Sr$_{3}$Er$_{2}$Ru$_{12}$O$_{36}$ (space group R$\bar{3}$m, rhombohedral) by constrained RPA (on r²SCAN's bands without spin) => intra-atomic exchange parameter J$_{cRPA}$ for the frontier d states 0.26 eV, energy needed to transfer an electron from one ion to another, normalized by its orbitals' broadening from hopping 1.31, U/W for the frontier d manifold in the constrained random-phase approximation 1.20, U_cRPA (frontier d bands) 2.9 eV
Na2NbSe3 (space group P63/mcm) by constrained RPA (on r²SCAN's bands without spin) => intra-atomic exchange parameter J$_{cRPA}$ for the frontier d states 0.24 eV, energy needed to transfer an electron from one ion to another, normalized by its orbitals' broadening from hopping 0.82, U/W for the frontier d manifold in the constrained random-phase approximation 1.32, U_cRPA (frontier d bands) 1.8 eV